Simulation summary

- CuHfZr2 (P4/mmm), (001) in-plane biaxial strain of +1.6%, no out-of-plane cell relaxation: sX-LDA density of states within about 0.2 eV of the Fermi level 0.810 states/eV per atom, mean Fermi velocity 3.152 10⁵ m/s
- AuGaZr2 (Pmm2): DFT-HSE06 (remark: doubtful: it includes the strain energy of another functional's geometry) formation energy -0.5 eV per atom
- Ba3P2 (barium phosphide) (P-3m1): DFT-r2SCAN density 4.385 g/cm³, mean distance to the nearest neighbour 3.266 Å, lattice constant a 5.458 Å, lattice constant c 6.957 Å, mean distance from the P site to its 8 nearest neighbours 3.383 Å
- CdBe4S2Se3 (Imm2): AM05 (remark: doubtful: it includes the strain energy of another functional's geometry) formation energy -0.7 eV per atom
- GeLaPRu2 (I4mm): DFT-r2SCAN density of states within about 0.2 eV of the Fermi level 0.422 states/eV per atom, Drude plasma energy (mean over directions) 3.940 eV, Drude plasma energy (in the basal plane) 3.162 eV, Drude plasma energy (along c) 5.155 eV, resistivity times mean free path, ρλ (mean over directions) 16.59 10⁻¹⁶ Ω m², resistivity times mean free path, ρλ (in the basal plane) 23.45 10⁻¹⁶ Ω m²
- CaO3Zn2 (P31m): PET-OMAD-S (machine-learned potential) (remark: without LO-TO splitting) highest zone-center phonon frequency 569 cm⁻¹
- PbS4Sn3 (Cmmm): DFT-HSE06 formation energy -0.4 eV per atom
- Cd3HgS2Se2 (R3m), biaxially strained by +2% in the (10-10) plane: PET-MAD-S 1.6 (machine-learned potential) volume 28 Å³ per atom
- MgGa2HfO6 (R3), +2.4% uniaxial strain along [11-20]: r2SCANh+SOC calculated band gap 5.2 eV
- BaSrAlTaO6 (F-43m): DFT-r2SCAN elastic Debye temperature 571.5 K
- AuRu (P4/nmm): DFT (LDA) density of states within about 0.2 eV of the Fermi level 0.818 states/eV per atom, mean Fermi velocity 4.119 10⁵ m/s
- GaTi3Zn2 (Cmmm): MACE-MPA-0 (machine-learned potential) formation energy -0.3 eV per atom
- TiNbC2 (P-6m2): DFT-PBEsol volume 12 Å³ per atom
- ScGaAl2N4 (P-42m): PET-MAD-S 1.6+D3(BJ) (machine-learned potential) formation energy -1.4 eV per atom
- NbNi2 (Immm): DFT-PBEsol resistivity at 300 K 18 μΩ cm
- Ba2GeO4 (barium orthogermanate) (I4/mmm), -1% [001] uniaxial strain: MACE-MPA-0 (machine-learned potential) (remark: without LO-TO splitting) highest zone-center phonon frequency 523 cm⁻¹